DFT results

compound	space group	method	average Cd-site bond length (first coordination sphere) [Å]
Cd3SSnTe3	#6	DFT-PBEsol	2.889